First-principles data

| Crystal | System | Theory | Remark | Result |
|---|---|---|---|---|
| acidic hydrolysis of Si(OSiH3)3-NHSiH3 (a SiON cluster model) at the Si-N bond by H3O⁺ in aqueous solution | 3 additional explicit water molecules, 1 M etchant, associative mechanism | ωB97M-V/SMD//B3LYP-D4 | this method missed its lab check; ωB97M-V's Si-N barriers are far below those from measured etch rates | Gibbs energy of activation at 25 °C taken as the largest increase from the reactants or any preceding minimum 53.1 kJ/mol; log10 of the pseudo-first-order Eyring rate constant per bond in s⁻¹ at 25 °C and 1 mol/L etchant 3.5; dilute-limit log k at 25 °C (k = second-order Eyring rate constant per bond in M⁻¹ s⁻¹) 3.5 |
| Si–N scission reaction between F⁻ and a water-solvated silicon nitride cluster (Si(NH2)3-NHSi(OH)3) | 3 additional explicit water molecules, 1 M etchant, associative mechanism | PBE0-D3(BJ)/SMD//B3LYP-D4 | this method missed its lab check; ωB97M-V's Si-N barriers are far below those from measured etch rates | Gibbs energy of activation at 25 °C taken as the largest increase from the reactants or any preceding minimum 52.2 kJ/mol; log10 of the pseudo-first-order Eyring rate constant per bond in s⁻¹ at 25 °C and 1 mol/L etchant 3.7 |
| the aqueous cleavage of the Si-O bond of Si(OSiH3)(OH)2-OSiH3 (a cluster model of SiO2) by F⁻ with NH4⁺ | 3 further explicit waters, etchant at 1 mol/L, its parts already together, an alternative to the lowest path found, associative path | LC-ωPBE-D3(BJ)/SMD//B3LYP-D4 | this method missed its lab check | Gibbs energy of activation at 25 °C taken as the largest increase from the reactants or any preceding minimum 76.6 kJ/mol |
| aqueous-phase scission by HF of the phosphorus–oxygen bond in PO(OH)2-OSi(OH)3 (a cluster representing phosphorus-doped silica glass) | 1 M etchant, 3 more waters treated explicitly, associative channel, distinct from the lowest-lying path found | r2SCAN-D4/SMD//B3LYP-D4 | this method missed its lab check | Gibbs energy of activation at 25 °C taken as the largest increase from the reactants or any preceding minimum 108.2 kJ/mol |
| the aqueous cleavage of the Ge-Si bond of Ge(SiH3)(OH)2-SiH3 (a cluster model of SiGe) by HF2⁻ | 3 further explicit waters, etchant at 1 mol/L, associative path | r2SCAN-D4/SMD//B3LYP-D4 | this method missed its lab check; ωB97M-V's barriers for Ge and SiGe are far above those from measured etch rates | Gibbs energy of activation at 25 °C taken as the largest increase from the reactants or any preceding minimum 124.5 kJ/mol; log10 of the pseudo-first-order Eyring rate constant per bond in s⁻¹ at 25 °C and 1 mol/L etchant -9.0 |
| cleavage by aqueous HCl of the Ge–N bond in a Ge(OH)3-NHGe(OH)3 cluster modeling the oxidized surface of germanium nitride | associative route in 1 M pre-associated etchant with 3 extra explicit solvent waters | PBE0-D3(BJ)/SMD//B3LYP-D4 | this method missed its lab check | Gibbs energy of activation at 25 °C taken as the largest increase from the reactants or any preceding minimum 30.8 kJ/mol; log10(k_Eyring/s⁻¹) per bond at 25 °C with 1 mol/L pre-associated etchant 7.4 |
| aqueous Si–N cleavage of the Si(NH2)2F-NHSiH3 cluster model of SiN_x with water as the reactant and HF as the promoter | 1 M etchant, 3 more waters treated explicitly, associative channel, distinct from the lowest-lying path found | ωB97M-V/C-PCM//B3LYP-D4 | this method missed its lab check; ωB97M-V's Si-N barriers are far below those from measured etch rates | Gibbs energy of activation at 25 °C taken as the largest increase from the reactants or any preceding minimum 41.4 kJ/mol |
| aqueous-phase reaction of HF plus H3O⁺ with the zirconium silicate model cluster Zr(OH)3–OSi(OH)3 that breaks the Zr–O bond | 3 additional explicit water molecules, 1 M preassociated etchant, incoming ligand binds to the metal first | r2SCAN-D4/SMD//B3LYP-D4 | this method missed its lab check; the metal has fewer neighbors than in many solids, so may react far more easily than its film; the metal may hold too few waters; ωB97M-V's barriers on metals are below measured ones; forms with a further bridge, which can be much lower, were left out | Gibbs energy of activation at 25 °C taken as the largest increase from the reactants or any preceding minimum 59.5 kJ/mol; log10(k_Eyring/s⁻¹) per bond at 25 °C with 1 mol/L pre-associated etchant 2.4 |
| the aqueous cleavage of the Si-H bond of SiH(SiH3)2-H (a cluster model of silicon) by water (helped by NH3) | 3 further explicit waters, etchant at 1 mol/L, associative path | LC-ωPBE-D3(BJ)/SMD//B3LYP-D4 | this method missed its lab check | Gibbs energy of activation at 25 °C taken as the largest increase from the reactants or any preceding minimum 91.5 kJ/mol; log10 of the pseudo-first-order Eyring rate constant per bond in s⁻¹ at 25 °C and 1 mol/L etchant -3.2 |
| Si-Ge bond breaking by HF2⁻(aq) in SiGe modeled as a Si(GeH3)3-GeH3 cluster | 3 additional explicit water molecules, 1 M etchant, associative mechanism | LC-ωPBE-D3(BJ)/SMD//B3LYP-D4 | this method missed its lab check; ωB97M-V's barriers for Ge and SiGe are far above those from measured etch rates | Gibbs energy of activation at 25 °C taken as the largest increase from the reactants or any preceding minimum 124.5 kJ/mol; log10 of the pseudo-first-order Eyring rate constant per bond in s⁻¹ at 25 °C and 1 mol/L etchant -9.0 |
| Ge-Si bond breaking by HF(aq) in SiGe modeled as a Ge(OH)3-SiH3 cluster | 3 additional explicit water molecules, 1 M etchant, associative mechanism | ωB97M-V/SMD//B3LYP-D4 | this method missed its lab check; ωB97M-V's barriers for Ge and SiGe are far above those from measured etch rates | Gibbs energy of activation at 25 °C taken as the largest increase from the reactants or any preceding minimum 170.5 kJ/mol; log10 of the pseudo-first-order Eyring rate constant per bond in s⁻¹ at 25 °C and 1 mol/L etchant -17.1; dilute-limit log k at 25 °C (k = second-order Eyring rate constant per bond in M⁻¹ s⁻¹) -17.1 |
| the aqueous cleavage of the Si-O bond of Si(OH)2F-OSi(OH)3 (a cluster model of SiO2) by water (helped by H3PO4) | 3 further explicit waters, etchant at 1 mol/L, associative path | ωB97M-V/C-PCM//B3LYP-D4 | this method missed its lab check | Gibbs energy of activation at 25 °C taken as the largest increase from the reactants or any preceding minimum 53.8 kJ/mol; log10 of the pseudo-first-order Eyring rate constant per bond in s⁻¹ at 25 °C and 1 mol/L etchant 3.4 |
| aqueous-phase reaction SiH(GeH3)2-SiH3 + F⁻ (Si–Si cleavage, SiGe cluster model) | 3 additional explicit water molecules, 1 M etchant, associative mechanism | LC-ωPBE-D3(BJ)/SMD//B3LYP-D4 | this method missed its lab check | Gibbs energy of activation at 25 °C taken as the largest increase from the reactants or any preceding minimum 132.6 kJ/mol; log10 of the pseudo-first-order Eyring rate constant per bond in s⁻¹ at 25 °C and 1 mol/L etchant -10.4 |
| aqueous-phase Si–H hydrolysis by H2O in the Si(SiH3)F2-H cluster model of Si | neat H₂O, 3 added explicit H₂O, associative route other than the lowest-lying one located | ωB97M-V/SMD//B3LYP-D4 | this method missed its lab check | Gibbs energy of activation at 25 °C taken as the largest increase from the reactants or any preceding minimum 68.7 kJ/mol |
| aqueous Ge-O scission with HF as the etching species (Ge(OH)2F-OSiH3 cluster for SiGe oxide) | 3 additional explicit water molecules, 1 M etchant, associative mechanism | PBE0-D3(BJ)/SMD//B3LYP-D4 | this method missed its lab check | Gibbs energy of activation at 25 °C taken as the largest increase from the reactants or any preceding minimum 38.5 kJ/mol; log10 of the pseudo-first-order Eyring rate constant per bond in s⁻¹ at 25 °C and 1 mol/L etchant 6.0 |
| Ge(SiH3)(OH)2-SiH3 + HO2⁻ reaction in aqueous solution (Ge–Si bond oxidation, SiGe cluster model) | 1 further explicit water, etchant at 1 mol/L, an alternative to the lowest path found, multistep oxidation | ωB97M-V/C-PCM//B3LYP-D4 | this method missed its lab check; rough, as a constrained structure stands in for a saddle; with so few waters the separated reactants lie too high, so the etchant seems too reactive; ωB97M-V's barriers for Ge and SiGe are far above those from measured etch rates | Gibbs energy of activation at 25 °C taken as the largest increase from the reactants or any preceding minimum 44.2 kJ/mol |
| aqueous cleavage of the Si-O bond of Si(OH)2-O in the ring Si(OH)2O(Si(OH)2O)2 (a cluster model of strained SiO2) by HF with H3O⁺ | associative route in 1 M pre-associated etchant with 3 extra explicit solvent waters | ωB97M-V/SMD//B3LYP-D4 | this method missed its lab check | Gibbs energy of activation at 25 °C taken as the largest increase from the reactants or any preceding minimum 49.1 kJ/mol; log10(k_Eyring/s⁻¹) per bond at 25 °C with 1 mol/L pre-associated etchant 4.2 |
| aqueous-phase Si–O bond scission in the SiO2 model cluster Si(OSiH3)(OH)2-OSiH3 by H2O with the assistance of H2PO4⁻ | 1 M etchant, 3 more waters treated explicitly, associative channel, distinct from the lowest-lying path found | PBE0-D3(BJ)/SMD//B3LYP-D4 | this method missed its lab check | Gibbs energy of activation at 25 °C taken as the largest increase from the reactants or any preceding minimum 63.5 kJ/mol |
| oxidative reaction of CH3C(O)OOH with the Ge–Ge linkage of Ge(GeH3)F2–GeH3 (a molecular model of germanium) in aqueous medium | 1 M etchant, +3 explicit H2O, multi-step oxidation | PBE0-D3(BJ)/SMD//B3LYP-D4 | this method missed its lab check; ωB97M-V's barriers for Ge and SiGe are far above those from measured etch rates | Gibbs energy of activation at 25 °C taken as the largest increase from the reactants or any preceding minimum 96.1 kJ/mol; log10 of the pseudo-first-order Eyring rate constant per bond in s⁻¹ at 25 °C and 1 mol/L etchant -4.0 |
| Sc-O bond breaking by HF(aq) in Sc2O3 modeled as a Sc(OH)F(H2O)-OSc(OH)2(H2O) cluster | with 3 extra explicit water molecules and 1 M etchant, route where the new group first attaches to the metal | r2SCAN-D4/SMD//B3LYP-D4 | this method missed its lab check; the metal has fewer neighbors than in many solids, so may react far more easily than its film; the metal may hold too few waters; ωB97M-V's barriers on metals are below measured ones; forms with a further bridge, which can be much lower, were left out | Gibbs energy of activation at 25 °C taken as the largest increase from the reactants or any preceding minimum 41.0 kJ/mol; log10 of the pseudo-first-order Eyring rate constant per bond in s⁻¹ at 25 °C and 1 mol/L etchant 5.6 |
| aqueous cleavage of the Si-Si bond of SiH(OSiH3)(SiH3)-SiH3 (a cluster model of silicon's native oxide) by F⁻ | 3 additional explicit water molecules, 1 M etchant, associative mechanism | r2SCAN-D4/SMD//B3LYP-D4 | this method missed its lab check; B3LYP-D4 and ωB97M-V disagree, so the saddle may be misplaced | Gibbs energy of activation at 25 °C taken as the largest increase from the reactants or any preceding minimum 69.0 kJ/mol; log10 of the pseudo-first-order Eyring rate constant per bond in s⁻¹ at 25 °C and 1 mol/L etchant 0.7 |
| Ge-Ge bond cleavage by HF in the germanium cluster model Ge(GeH3)(OH)2-GeH3 in water | 3 additional explicit water molecules, 1 M etchant, associative mechanism | LC-ωPBE-D3(BJ)/SMD//B3LYP-D4 | this method missed its lab check; ωB97M-V's barriers for Ge and SiGe are far above those from measured etch rates | Gibbs energy of activation at 25 °C taken as the largest increase from the reactants or any preceding minimum 145.7 kJ/mol; log10 of the pseudo-first-order Eyring rate constant per bond in s⁻¹ at 25 °C and 1 mol/L etchant -12.7 |
| F⁻-assisted Si–O hydrolysis step in the aqueous etching of SiO2 (modeled by the SiF3-OSi(OH)3 cluster) | 3 additional explicit water molecules, 1 M etchant, associative mechanism | r2SCAN-D4/SMD//B3LYP-D4 | this method missed its lab check | ΔG‡(25 °C, largest rise from reactants or any earlier minimum, incl. off-path) 67.8 kJ/mol; log10 of the pseudo-first-order Eyring rate constant per bond in s⁻¹ at 25 °C and 1 mol/L etchant 0.9 |
| the aqueous cleavage of the Si-O bond of Si(CH3)-O at a corner of the cage Si4O6, whose other corners bear H (a cluster model of a low-k organosilicate) by water (helped by H3PO4) | 3 further explicit waters, etchant at 1 mol/L, an alternative to the lowest path found, associative path | ωB97M-V/SMD//B3LYP-D4 | this method missed its lab check | Gibbs energy of activation at 25 °C taken as the largest increase from the reactants or any preceding minimum 77.0 kJ/mol |
| silicon oxidation by aqueous H2O2 in the cluster approximation (Si-Si bond of Si(OH)3-SiH3) | explicit solvation by 6 extra H2O, etchant conc. 1 M, nonconcerted oxidation, alternate mechanism to the lowest found | ωB97M-V/SMD//B3LYP-D4 | this method missed its lab check | Gibbs energy of activation at 25 °C taken as the largest increase from the reactants or any preceding minimum 95.8 kJ/mol |
| rupture of the Si–N linkage upon OH⁻ attack on Si(NH2)2(OH)–NHSiH3 (a molecular model of silicon nitride) in aqueous media | 3 additional explicit water molecules, 1 M etchant, associative mechanism | r2SCAN-D4/SMD//B3LYP-D4 | this method missed its lab check; ωB97M-V's Si-N barriers are far below those from measured etch rates | Gibbs energy of activation at 25 °C taken as the largest increase from the reactants or any preceding minimum 58.0 kJ/mol; log10 of the pseudo-first-order Eyring rate constant per bond in s⁻¹ at 25 °C and 1 mol/L etchant 2.6 |
| Si–N scission reaction between F⁻ and a water-solvated silicon nitride cluster (SiF3-NHSiH3) | no further explicit waters, etchant at 1 mol/L, associative path | LC-ωPBE-D3(BJ)/SMD//B3LYP-D4 | this method missed its lab check; rough, as its top isn't a saddle; with so few waters the separated reactants lie too high, so the etchant seems too reactive; ωB97M-V's Si-N barriers are far below those from measured etch rates | Gibbs energy of activation at 25 °C taken as the largest increase from the reactants or any preceding minimum 235.0 kJ/mol; log10 of the pseudo-first-order Eyring rate constant per bond in s⁻¹ at 25 °C and 1 mol/L etchant -28.4 |
| the aqueous cleavage of the Si-O bond of Si(OH)3-OSn(OH)3 (a cluster model of a silicate of Sn) by HF2⁻ | 3 further explicit waters, etchant at 1 mol/L, an alternative to the lowest path found, associative path | r2SCAN-D4/SMD//B3LYP-D4 | this method missed its lab check; the metal has fewer neighbors than in many solids, so may react far more easily than its film; the metal may hold too few waters; forms with a further bridge, which can be much lower, were left out | Gibbs energy of activation at 25 °C taken as the largest increase from the reactants or any preceding minimum 47.6 kJ/mol |
| ethylenediamine-assisted reaction Si(OSiH3)2(OH)-OSiH3 + H2O (aq, Si-O cleavage, SiO2 cluster model) | 3 additional explicit water molecules, 1 M etchant, associative mechanism | r2SCAN-D4/SMD//B3LYP-D4 | this method missed its lab check | Gibbs energy of activation at 25 °C taken as the largest increase from the reactants or any preceding minimum 42.7 kJ/mol; log10 of the pseudo-first-order Eyring rate constant per bond in s⁻¹ at 25 °C and 1 mol/L etchant 5.3 |
| aqueous-phase scission by HF of the Al–N linkage in the [Al(OH)3–NH2]⁻ cluster representing AlN in basic solution | with 3 extra explicit water molecules and 1 M etchant, route where the new group first attaches to the metal | ωB97M-V/C-PCM//B3LYP-D4 | this method missed its lab check; the metal has fewer neighbors than in many solids, so may react far more easily than its film; the metal may hold too few waters; ωB97M-V's barriers on metals are below measured ones | Gibbs energy of activation at 25 °C taken as the largest increase from the reactants or any preceding minimum 8.1 kJ/mol; log10 of the pseudo-first-order Eyring rate constant per bond in s⁻¹ at 25 °C and 1 mol/L etchant 11.4 |
| the aqueous cleavage of the Si-C bond of SiF3-CH3 (a cluster model of a low-k organosilicate) by water | 4 further explicit waters, in pure water, associative path | DLPNO-CCSD(T)/CBS//B3LYP-D4 plus ωB97M-V/SMD solvation | this method missed its lab check | Gibbs energy of activation at 25 °C taken as the largest increase from the reactants or any preceding minimum 165.2 kJ/mol; decadic logarithm of the Eyring–Polanyi rate per bond in s⁻¹ at 25 °C in neat water -16.2 |
| the aqueous cleavage of the Si-Si bond of SiH2(SiH3)-SiH3 (a cluster model of silicon) by HF2⁻ with NH4⁺ | 3 further explicit waters, etchant at 1 mol/L, its parts already together, an alternative to the lowest path found, direct path with no adduct | ωB97M-V/SMD//B3LYP-D4 | this method missed its lab check | Gibbs energy of activation at 25 °C taken as the largest increase from the reactants or any preceding minimum 104.1 kJ/mol |